Computed values

AcLaS4 (Cm), (010) surface, 12.9 Å film
functional: r2SCAN
surface energy: 0.62 J/m2

tetragonal Zr3Se2(100) surface (I4/mmm, tetragonal), 5.5 Å thin film
functional: PET-MAD-S 1.6 (machine-learned potential)
surface energy: 1.62 J/m2

tetragonal TaAs2(001) surface (I4/mmm, tetragonal), 8.5 Å thin film
functional: HSE06
remark: doubtful: it includes the strain energy of another functional's geometry
surface energy: 0.61 J/m2

Ta5Cu (C2/m), (110) surface, 12.8 Å film
functional: EAM (force field)
surface energy: 2.42 J/m2

monoclinic La6P5S(010) surface (C2/m, monoclinic), 18.9 Å thin film
functional: HSE06
remark: doubtful: it includes the strain energy of another functional's geometry
surface energy: 1.41 J/m2

tetragonal ScMg4Ca3(110) surface (P4/mmm, tetragonal), 13.4 Å thin film
functional: PBEsol
surface energy: 0.74 J/m2

PtIn2 (I4/mcm), (101) surface, 6.4 Å film
functional: r2SCAN
surface energy: 0.80 J/m2

rhombohedral NiV2TiSi2(11-20) surface (R-3m, rhombohedral), 7.4 Å thin film
functional: r2SCAN+rVV10
remark: doubtful: it includes the strain energy of another functional's geometry
surface energy: 1.79 J/m2

orthorhombic In4PdLa(110) surface (Cmcm, orthorhombic), 13.2 Å thin film
functional: HSE06
remark: doubtful: it includes the strain energy of another functional's geometry
surface energy: 0.92 J/m2

rhombohedral Al4GaAsSb4(11-20) surface (R3m, rhombohedral), 8.6 Å thin film
functional: vdW-DF3-opt2
remark: doubtful: it includes the strain energy of another functional's geometry
surface energy: 0.65 J/m2

trigonal K2CsAt3(10-10) surface (P-3m1, trigonal), 13.5 Å thin film
functional: PBEsol
surface energy: 0.25 J/m2

tetragonal YB2C2(101) surface (I4/mcm, tetragonal), 10.6 Å thin film
functional: WC
remark: doubtful: it includes the strain energy of another functional's geometry
surface energy: 2.04 J/m2